compound, symmetry, system, theory, calculated smallest direct gap [eV]
C4H5N3O2, P1, "ε_[010] = -2%, uniaxial", DFT-LDA, 2.269